RbBe4As3 (P4/mmm), neutral Be vacancy, 32-atom cell
functional: r2SCAN
mean outward shift of the defect site's first shell of neighbours: -0.025 Å
largest shift of a host atom: 0.105 Å

Sr₄SSe₃ (P2/c, no. 13), neutral vacancy on the strontium sublattice (next to 1 S and 5 Se), supercell size: 32 atoms
functional: r2SCAN
mean outward shift of the defect site's first shell of neighbours: 0.074 Å
largest shift of a host atom: 0.173 Å

Mo₃SnS₆Se₂ (P3m1, no. 156), neutral vacancy on the molybdenum sublattice (site 3 of 3), supercell size: 36 atoms
functional: r2SCAN+rVV10
mean outward shift of the defect site's first shell of neighbours: 0.094 Å
largest shift of a host atom: 0.255 Å

Ca₂PtZn₃Ga₄ (P4̄m2, no. 115), neutral gallium antisite on the calcium site, supercell size: 30 atoms
functional: r2SCAN
mean outward shift of the defect site's first shell of neighbours: 0.008 Å
largest shift of a host atom: 0.163 Å

FeMn₂S₄ (Cm, no. 8), neutral vacancy on the sulfur sublattice (site 2 of 3), supercell size: 28 atoms
functional: PBEsol
mean outward shift of the defect site's first shell of neighbours: 0.194 Å
largest shift of a host atom: 0.367 Å

Hf2Cu3Ga (Fmmm), neutral Hf-on-Cu antisite (site 2 of 2), 36-atom cell
functional: r2SCAN
mean outward shift of the defect site's first shell of neighbours: 0.049 Å
largest shift of a host atom: 0.573 Å

ICl (Cm, no. 8), neutral vacancy on the iodine sublattice (next to 1 Cl and 1 I), supercell size: 32 atoms
functional: r2SCAN+D3(BJ)
mean outward shift of the defect site's first shell of neighbours: -0.499 Å
largest shift of a host atom: 1.966 Å

V4Mo5 (C2/m), neutral V vacancy (site 1 of 2), 36-atom cell
functional: r2SCAN
remark: doubtful: the result may have an error that comes from the set-up or the analysis
mean outward shift of the defect site's first shell of neighbours: -0.018 Å

WMoRh₂ (Pmm2, no. 25), neutral tungsten antisite on the rhodium site (site 2 of 2), supercell size: 32 atoms
functional: r2SCAN
mean outward shift of the defect site's first shell of neighbours: 0.024 Å
largest shift of a host atom: 0.059 Å

Fe₂NiGa inverse Heusler alloy, neutral vacancy on the nickel sublattice, supercell size: 32 atoms
functional: PBEsol
mean outward shift of the defect site's first shell of neighbours: -0.110 Å
largest shift of a host atom: 0.124 Å

Ga3Al4As7 (R3), neutral As vacancy (site 2 of 3), 28-atom cell
functional: r2SCAN
mean outward shift of the defect site's first shell of neighbours: -0.184 Å
largest shift of a host atom: 0.550 Å

Pt5Al (P-62m), neutral Al vacancy, 36-atom cell
functional: r2SCAN
mean outward shift of the defect site's first shell of neighbours: -0.013 Å
largest shift of a host atom: 0.018 Å